Q: What does WC give for Ba$_{6}$ScPbO$_{2}$ (Fm-3m) (remark: doubtful: it includes the strain energy of another functional's geometry)?
A: The ΔE$_{mix}$ vs. Pm-3m Ba$_{3}$ScO and Pm-3m Ba$_{3}$PbO is 38.93 meV/atom.